DFT results

Compound & Case & Functional & Remark & r(Si_attacked–F_leaving) [Å] & Si···H separation of the attacked centre and the guest molecule's attacking atom [Å] & Internuclear distance r between the attacking and transferred H atoms of the molecule [Å] & Separation between the departing fluorine and the hydrogen being transferred [Å] \\
\hline
fluorosilicate glass (SiOF) with 7% F (modelled as Si36F8O68) & reaction Si-F + H2 → Si-H + HF of one molecule with one Si-F bond, at one 1.59 Å bond picked for a low transition state, with the attacked Si bonded to F at 1.59, O at 1.61, O at 1.61 and O at 1.61 Å, and the leaving F to 1 Si, with the molecule beside it, before it reacts & r2SCAN+rVV10 & the glass is a bond-switching model & 1.59 & 4.75 & 0.75 & 3.54 \\